Calculations on the band of the C-C stretch of CH bonded to two C and Hf (mixed with the skeletal bend at HfH bonded to five C, N and O; the lower in wavenumber of 2 such; one mode per cell) at the reacting site after the step O-Hf(C5H5)(NMe2)2* → O-HfH(C5H5)(NMe2)* + MeN=CH2 (earlier: HfCp(NMe2)3 binds at O-H and loses NMe2 as HNMe2) on hydroxylated α-cristobalite SiO2(101) (single silanols, 4.9 OH/nm²) (1.6 nm² cell) with r2SCAN+rVV10 (remark: not checked against measurements; the product may have lower forms) yield an IR intensity per cell with the field normal to the surface of 0.3 km/mol.